First-principles data

CdZnO2 (P3m1), +0.75% biaxial strain in the (0001) plane by GGA-PBEsol -> lattice constant a 3.408 Å, lattice constant c 16.76 Å, density 6.200 g/cm³, mean distance to the nearest neighbour 2.036 Å, shortest distance from Zn to its first shell of neighbours 1.943 Å, longest distance from Zn to its first shell of neighbours 2.042 Å
Ta$_2$Cr$_3$CN$_4$ (Amm2) by r²SCAN -> density of states within about 0.2 eV of the Fermi level 0.308 states/eV per atom, spin polarisation near the Fermi level 50.17 %, largest spin moment on one atom 0.937 μB
Ta$_2$Nb$_2$WGe$_5$ (R-3m) by PET-OMat-S (machine-learned potential) -> bulk modulus 144 GPa
thallium monochloride (Pm-3m) by GGA-PBEsol -> hole mass (harmonic mean over directions) 0.354 m_e; vs expt.: hole mass 0.58 m_e (along [100], polaron mass, X point, parallel to 100, cyclotron resonance)